Relaxed structures from a DFT study of Ge on B's site at the As core of the 30° Shockley partial in BAs (F-43m)

They can include metastable forms and reference structures, such as a clean host or a free molecule. Learned potentials proposed many of the starting structures, and made any amorphous part.

The defect in the dipole's cell (As288B287Ge, charge -1), relaxed in r2SCAN:
576
Lattice="18.0959 -16.6167 0.8433 17.1672 16.6167 -0.6945 0 0 13.5337" pbc="T T T"
As 10.57 7.978 -0.265
B 24.26 8.648 -0.21
B 12.541 8.65 -0.167
B 14.585 3.101 -0.054
As 14.531 5.174 -0.112
As 20.402 5.181 -0.092
B 16.486 5.866 -0.09
B 22.339 5.881 -0.137
As 16.467 7.938 -0.104
As 22.321 7.943 -0.146
B 18.422 8.626 -0.099
As 12.551 10.729 -0.147
As 18.427 10.697 -0.076
B 14.525 11.403 -0.085
B 20.379 11.384 -0.095
As 18.517 2.414 -0.019
B 20.448 3.113 -0.046
As 14.569 13.476 -0.018
As 20.406 13.454 -0.039
B 16.541 14.168 0.006
As 16.677 -0.353 0.086
B 12.777 0.316 0.098
B 18.602 0.342 0.065
B 22.654 -2.404 0.223
As 10.847 -0.387 0.157
B 10.924 -2.464 0.259
As 24.706 -5.845 0.378
B 9.045 -5.261 0.418
As 9.018 -3.217 0.414
As 26.686 -3.014 0.421
As 7.091 -5.922 0.502
B 26.681 -5.126 0.47
B 5.185 -2.484 0.616
As 5.249 -0.396 0.75
B 28.706 -2.372 0.774
B 3.349 0.335 0.826
As 34.755 -0.355 0.968
B 32.844 0.353 1.016
As 3.502 2.426 1.019
B 5.49 3.109 1.087
As 5.581 5.193 1.148
As 28.849 -0.293 1.154
B 29.111 3.185 1.294
As 29.138 5.233 1.321
B 7.56 5.898 1.343
B 25.252 5.915 1.442
As 25.242 7.962 1.448
B 9.567 8.67 1.394
As 27.178 2.525 1.486
As 11.569 5.167 1.506
As 23.323 5.197 1.54
As 13.52 7.946 1.542
As 21.437 2.423 1.646
B 11.669 3.08 1.603
B 23.361 3.13 1.582
As 17.475 5.175 1.611
B 13.536 5.865 1.561
B 19.42 5.867 1.6
As 19.398 7.933 1.588
B 15.485 8.631 1.584
B 21.344 8.622 1.559
As 15.494 10.706 1.608
As 21.341 10.683 1.579
B 17.457 11.393 1.626
B 21.534 0.351 1.729
As 9.772 2.264 1.718
As 15.59 2.409 1.663
B 17.529 3.105 1.66
As 17.493 13.467 1.686
B 19.448 14.159 1.678
B 17.739 -13.474 1.842
As 13.778 -0.367 1.794
As 19.605 -0.348 1.761
As 25.396 -0.292 1.752
B 15.698 0.337 1.765
As 15.782 -14.173 1.852
As 17.791 -11.402 1.904
B 19.754 -10.711 1.921
As 19.775 -8.636 1.947
B 15.865 -7.945 1.944
As 15.851 -5.878 1.932
B 17.798 -5.185 1.921
As 11.918 -3.148 1.942
As 17.755 -3.114 1.872
B 13.846 -2.439 1.883
B 19.698 -2.42 1.869
B 9.861 0.228 1.903
B 13.913 -10.698 1.956
As 13.919 -8.637 1.974
B 21.739 -7.947 1.99
As 21.735 -5.868 1.973
B 11.951 -5.216 1.986
B 23.697 -5.167 2.036
As 23.665 -3.088 1.965
B 25.618 -2.354 2.021
B 10.03 -7.99 2.068
As 10.024 -5.948 2.072
As 25.682 -8.629 2.154
As 27.677 -5.847 2.209
B 6.117 -5.257 2.223
B 8.057 -2.579 2.156
B 27.164 0.572 2.173
As 6.121 -3.208 2.27
B 29.665 -5.189 2.377
B 6.241 0.316 2.447
As 29.703 -3.109 2.451
B 31.706 -2.439 2.526
As 8.057 -0.575 2.495
As 2.359 -0.362 2.495
B 0.445 0.347 2.543
As 31.895 -0.354 2.694
B 30.02 0.35 2.775
As 6.529 2.377 2.765
As 30.075 2.453 2.926
B 28.169 5.923 3.035
B 26.206 3.29 3.138
As 8.581 5.139 3.063
As 26.207 5.293 3.132
As 10.555 7.955 3.12
B 8.579 3.025 3.154
B 10.558 5.856 3.158
B 22.345 5.875 3.245
As 22.323 7.935 3.237
B 12.53 8.639 3.219
B 24.268 8.622 3.173
As 12.543 10.725 3.24
As 12.674 2.393 3.332
As 24.326 2.461 3.278
B 14.608 3.104 3.341
B 20.455 3.109 3.336
As 14.536 5.177 3.274
As 20.406 5.178 3.29
B 16.489 5.868 3.293
As 16.469 7.939 3.28
B 18.423 8.627 3.284
As 18.427 10.698 3.307
B 14.519 11.4 3.303
B 20.379 11.385 3.288
As 20.404 13.457 3.342
B 18.62 0.342 3.447
B 24.361 0.371 3.391
As 18.522 2.414 3.364
As 14.56 13.476 3.374
B 16.533 14.166 3.397
As 18.68 -14.178 3.527
As 16.69 -0.353 3.469
As 22.478 -0.334 3.459
B 12.815 0.318 3.478
B 14.842 -13.464 3.573
B 20.649 -13.477 3.556
As 14.876 -11.397 3.627
As 20.722 -11.404 3.614
B 16.826 -10.706 3.607
As 16.84 -8.636 3.631
B 18.794 -7.946 3.635
As 18.783 -5.874 3.623
B 14.872 -5.192 3.625
B 20.737 -5.183 3.644
As 14.832 -3.124 3.579
As 20.695 -3.111 3.588
B 16.767 -2.425 3.552
B 22.64 -2.404 3.611
As 10.921 -0.418 3.571
B 22.703 -10.724 3.678
As 11.005 -8.651 3.744
As 22.727 -8.637 3.7
B 12.946 -7.952 3.678
As 12.933 -5.891 3.67
B 10.948 -2.492 3.652
B 24.696 -7.933 3.807
As 24.707 -5.842 3.766
B 9.059 -5.308 3.788
As 9.048 -3.283 3.787
As 26.7 -3.027 3.799
As 7.096 -5.944 3.884
B 26.686 -5.132 3.853
B 5.18 -2.47 3.991
B 27.225 0.568 3.997
B 28.733 -2.389 4.136
As 5.227 -0.367 4.114
B 3.334 0.347 4.197
As 34.736 -0.356 4.38
As 28.98 -0.317 4.416
B 32.816 0.351 4.43
As 3.537 2.43 4.383
B 5.551 3.104 4.456
As 5.593 5.184 4.534
B 29.129 3.194 4.644
As 27.21 2.516 4.716
As 29.143 5.238 4.696
B 7.579 5.855 4.703
B 9.564 8.664 4.776
As 9.655 2.351 4.918
As 11.571 5.167 4.884
As 23.321 5.198 4.934
B 13.535 5.866 4.944
B 25.251 5.917 4.857
As 13.52 7.944 4.924
As 25.242 7.963 4.857
B 21.346 8.624 4.94
As 25.523 -0.277 5.013
As 21.434 2.424 5.038
B 11.62 3.087 4.958
B 17.536 3.106 5.046
B 23.356 3.133 4.974
As 17.478 5.177 4.994
B 19.422 5.868 4.982
As 19.4 7.935 4.971
B 15.486 8.63 4.967
As 15.497 10.704 4.991
As 21.344 10.686 4.96
B 17.459 11.392 5.009
B 21.516 0.352 5.138
As 15.599 2.41 5.052
As 17.498 13.465 5.069
B 19.454 14.161 5.059
As 15.773 -14.174 5.246
B 17.731 -13.474 5.235
As 8.074 -0.577 5.225
As 13.788 -0.367 5.185
As 19.595 -0.348 5.165
B 9.9 0.294 5.216
B 15.706 0.337 5.15
As 17.789 -11.402 5.291
B 13.916 -10.695 5.336
B 19.753 -10.709 5.308
As 19.774 -8.634 5.332
B 15.866 -7.944 5.328
As 15.852 -5.878 5.318
B 17.797 -5.185 5.306
As 11.928 -3.158 5.335
As 17.754 -3.115 5.259
As 23.678 -3.075 5.345
B 13.852 -2.441 5.268
B 19.696 -2.42 5.257
As 13.921 -8.636 5.358
B 21.74 -7.945 5.375
As 21.738 -5.864 5.356
B 11.956 -5.222 5.373
B 23.702 -5.158 5.419
B 25.643 -2.341 5.385
As 25.692 -8.659 5.523
B 10.031 -7.992 5.46
As 10.027 -5.952 5.463
B 8.076 -2.589 5.481
As 27.673 -5.85 5.595
B 6.12 -5.25 5.597
As 6.128 -3.196 5.639
B 29.656 -5.186 5.766
As 29.69 -3.101 5.846
B 6.3 0.305 5.8
B 31.686 -2.433 5.918
As 2.376 -0.361 5.874
B 0.469 0.348 5.922
As 31.796 -0.342 6.109
As 6.55 2.371 6.146
B 29.849 0.384 6.198
As 30.024 2.466 6.317
As 8.578 5.133 6.44
B 28.175 5.907 6.42
B 8.578 3.024 6.487
B 26.268 3.119 6.511
As 26.242 5.202 6.51
B 10.556 5.852 6.535
As 10.555 7.95 6.5
B 22.34 5.882 6.63
As 22.323 7.944 6.62
B 12.53 8.636 6.599
B 24.262 8.648 6.555
As 12.545 10.72 6.62
B 24.511 0.384 6.74
As 12.641 2.397 6.693
As 18.522 2.414 6.749
As 24.348 2.444 6.654
B 14.589 3.104 6.715
B 20.452 3.113 6.722
As 14.534 5.177 6.656
As 20.403 5.182 6.675
B 16.489 5.868 6.677
As 16.469 7.94 6.663
B 18.424 8.628 6.667
As 18.43 10.7 6.69
B 14.521 11.398 6.682
B 20.383 11.389 6.67
As 14.567 13.473 6.75
As 20.414 13.461 6.722
As 22.559 -0.333 6.821
B 18.604 0.342 6.836
B 16.539 14.166 6.774
As 18.699 -14.178 6.903
B 20.675 -13.478 6.927
B 16.764 -2.426 6.939
As 10.877 -0.387 6.922
As 16.68 -0.354 6.859
B 12.788 0.323 6.851
B 14.815 -13.47 6.96
As 14.867 -11.399 7.012
As 20.73 -11.405 6.995
B 16.821 -10.707 6.992
As 16.838 -8.636 7.015
B 18.793 -7.944 7.019
As 18.784 -5.872 7.006
B 14.869 -5.194 7.011
B 20.74 -5.18 7.027
As 14.829 -3.125 6.967
As 20.701 -3.106 6.969
B 10.939 -2.468 7.019
B 22.653 -2.402 6.991
B 22.708 -10.726 7.058
As 11.002 -8.658 7.133
As 22.73 -8.641 7.081
B 12.944 -7.958 7.064
As 12.931 -5.898 7.057
As 24.708 -5.849 7.145
B 24.703 -7.948 7.178
B 9.052 -5.271 7.162
B 26.68 -5.128 7.237
As 9.037 -3.232 7.158
As 26.685 -3.015 7.188
As 7.095 -5.922 7.265
B 5.194 -2.468 7.372
B 28.705 -2.373 7.541
As 5.278 -0.372 7.496
B 3.36 0.338 7.569
As 34.751 -0.356 7.738
B 32.841 0.352 7.785
As 3.543 2.422 7.76
B 5.555 3.093 7.833
As 28.849 -0.294 7.922
As 5.595 5.179 7.914
B 29.11 3.186 8.064
As 29.137 5.234 8.092
B 7.578 5.856 8.079
As 9.648 2.348 8.243
B 25.253 5.919 8.21
As 25.241 7.968 8.217
B 9.565 8.663 8.155
As 27.178 2.525 8.254
B 11.611 3.088 8.333
As 11.569 5.167 8.262
As 23.323 5.199 8.308
B 13.533 5.867 8.326
As 13.52 7.945 8.307
B 21.346 8.628 8.324
As 21.347 10.69 8.343
As 15.594 2.41 8.426
As 21.439 2.425 8.414
B 17.532 3.106 8.426
B 23.362 3.132 8.351
As 17.477 5.176 8.378
B 19.421 5.869 8.367
As 19.401 7.936 8.355
B 15.485 8.631 8.35
As 15.496 10.707 8.375
B 17.459 11.394 8.392
B 19.457 14.161 8.44
As 8.041 -0.544 8.486
As 19.605 -0.347 8.531
As 25.396 -0.291 8.519
B 15.689 0.337 8.534
B 21.535 0.353 8.497
As 17.498 13.468 8.451
As 15.78 -14.173 8.617
B 17.734 -13.473 8.605
As 17.754 -3.114 8.642
B 19.698 -2.419 8.638
As 13.762 -0.364 8.566
B 9.866 0.291 8.58
As 17.79 -11.402 8.67
B 13.912 -10.698 8.725
B 19.753 -10.709 8.685
As 13.919 -8.637 8.745
As 19.774 -8.635 8.713
B 15.865 -7.944 8.712
As 15.851 -5.877 8.702
As 21.735 -5.868 8.738
B 17.797 -5.184 8.69
As 11.914 -3.149 8.709
As 23.665 -3.087 8.73
B 13.841 -2.437 8.65
B 10.024 -7.971 8.841
B 21.739 -7.946 8.754
As 10.013 -5.919 8.847
B 11.949 -5.213 8.751
B 23.696 -5.166 8.799
B 25.618 -2.354 8.787
As 25.692 -8.659 8.901
B 8.069 -2.53 8.861
B 27.164 0.572 8.941
As 27.676 -5.853 8.974
B 6.122 -5.242 8.983
As 6.139 -3.19 9.02
B 29.663 -5.192 9.143
As 29.703 -3.112 9.217
B 6.336 0.298 9.216
B 31.706 -2.441 9.293
As 2.38 -0.362 9.251
B 0.458 0.345 9.304
As 31.895 -0.355 9.463
B 30.021 0.349 9.544
As 6.541 2.365 9.525
As 30.076 2.452 9.694
B 8.565 3.032 9.812
As 8.579 5.14 9.815
B 28.166 5.931 9.803
B 26.207 3.292 9.906
As 26.206 5.296 9.899
B 10.556 5.856 9.915
As 10.555 7.954 9.883
B 24.268 8.636 9.94
As 24.326 2.462 10.046
As 14.533 5.175 10.037
B 22.345 5.88 10.012
As 16.469 7.939 10.046
As 22.325 7.943 10.003
B 12.53 8.64 9.984
As 12.544 10.725 10.006
As 12.658 2.393 10.059
As 18.521 2.414 10.131
B 14.597 3.102 10.09
B 20.454 3.111 10.104
As 20.406 5.18 10.058
B 16.487 5.867 10.06
B 18.423 8.628 10.05
As 18.43 10.699 10.072
B 14.521 11.401 10.069
B 20.382 11.387 10.053
As 14.564 13.477 10.14
As 20.414 13.457 10.104
As 16.682 -0.352 10.237
As 22.478 -0.333 10.226
B 12.76 0.318 10.243
B 18.616 0.343 10.215
B 24.361 0.372 10.158
B 16.539 14.167 10.162
As 18.684 -14.18 10.278
B 14.842 -13.465 10.339
B 20.653 -13.48 10.291
As 14.825 -3.121 10.348
B 16.762 -2.424 10.321
As 10.838 -0.413 10.283
As 14.877 -11.397 10.394
As 20.724 -11.406 10.374
B 16.827 -10.706 10.373
B 22.703 -10.722 10.432
As 16.84 -8.636 10.398
B 12.943 -7.946 10.447
B 18.794 -7.945 10.401
As 12.927 -5.885 10.438
As 18.783 -5.874 10.39
B 14.868 -5.189 10.393
B 20.737 -5.183 10.41
As 20.695 -3.111 10.355
B 10.928 -2.474 10.397
B 22.641 -2.403 10.377
As 11 -8.639 10.513
As 22.727 -8.637 10.459
As 24.708 -5.844 10.523
B 24.698 -7.937 10.55
B 9.037 -5.231 10.56
B 26.686 -5.133 10.616
As 9.006 -3.171 10.555
As 26.7 -3.028 10.564
As 7.095 -5.923 10.65
B 5.193 -2.477 10.752
B 27.225 0.568 10.764
B 28.733 -2.389 10.902
As 5.291 -0.398 10.864
B 3.376 0.332 10.942
As 34.746 -0.356 11.143
As 3.509 2.422 11.119
As 28.98 -0.317 11.182
B 32.823 0.35 11.195
B 5.491 3.114 11.163
As 5.581 5.193 11.293
B 29.13 3.194 11.41
B 7.563 5.892 11.434
As 9.735 2.274 11.472
As 27.211 2.517 11.483
As 29.144 5.239 11.46
B 9.567 8.671 11.537
As 11.567 5.167 11.642
B 25.251 5.922 11.623
As 25.24 7.97 11.622
B 11.645 3.084 11.701
B 23.356 3.134 11.741
As 23.321 5.201 11.7
B 13.533 5.865 11.709
B 19.42 5.868 11.749
As 13.521 7.945 11.69
As 19.399 7.936 11.737
B 15.487 8.63 11.733
B 21.345 8.626 11.707
As 21.345 10.689 11.728
As 25.523 -0.277 11.779
As 15.587 2.409 11.811
As 21.434 2.425 11.805
B 17.527 3.105 11.81
As 17.475 5.176 11.76
As 15.498 10.705 11.757
B 17.461 11.392 11.775
As 17.502 13.466 11.834
B 19.461 14.16 11.824
As 13.758 -0.364 11.944
As 19.594 -0.348 11.93
B 9.807 0.252 11.936
B 15.687 0.337 11.914
B 21.516 0.352 11.904
As 15.778 -14.175 12.009
B 17.737 -13.475 11.995
As 17.752 -3.114 12.024
B 13.837 -2.435 12.034
B 19.695 -2.42 12.023
As 17.791 -11.403 12.055
B 13.916 -10.694 12.102
B 19.754 -10.711 12.07
As 13.92 -8.634 12.124
As 19.776 -8.636 12.097
B 15.866 -7.943 12.094
B 21.741 -7.945 12.137
As 15.851 -5.877 12.084
As 21.739 -5.865 12.121
B 11.946 -5.206 12.138
B 17.796 -5.184 12.072
As 11.907 -3.14 12.093
As 23.679 -3.077 12.109
B 10.023 -7.968 12.225
As 10.011 -5.916 12.227
B 23.704 -5.161 12.181
B 25.644 -2.342 12.151
As 25.684 -8.632 12.273
B 8.049 -2.513 12.297
As 27.674 -5.845 12.359
B 6.119 -5.242 12.368
As 6.128 -3.189 12.412
B 29.659 -5.183 12.532
As 29.691 -3.099 12.612
As 2.397 -0.362 12.632
B 6.202 0.268 12.587
B 31.688 -2.432 12.684
As 8.066 -0.51 12.688
B 0.483 0.346 12.685
As 31.799 -0.341 12.874
As 6.275 2.308 12.871
B 29.851 0.384 12.963
As 30.027 2.466 13.082
As 8.572 5.334 13.203
B 28.176 5.907 13.181
Ge 8.534 2.96 13.308
B 26.268 3.119 13.277
As 26.242 5.202 13.274
B 10.585 5.888 13.303
As 24.348 2.443 13.42
B 24.511 0.383 13.506
As 12.639 2.386 13.459
As 22.559 -0.334 13.586
As 18.697 -14.179 13.667
B 14.82 -13.471 13.725
B 20.669 -13.482 13.688
As 14.826 -3.124 13.728
As 20.702 -3.107 13.735
B 16.761 -2.425 13.703
As 14.868 -11.399 13.778
As 20.726 -11.407 13.76
B 16.823 -10.709 13.757
B 22.701 -10.72 13.82
As 16.839 -8.637 13.781
As 22.727 -8.636 13.846
B 12.943 -7.955 13.828
B 18.795 -7.946 13.784
As 12.928 -5.892 13.818
As 18.785 -5.873 13.772
B 14.868 -5.192 13.775
B 20.741 -5.181 13.793
As 11.001 -8.657 13.89
B 24.699 -7.941 13.944
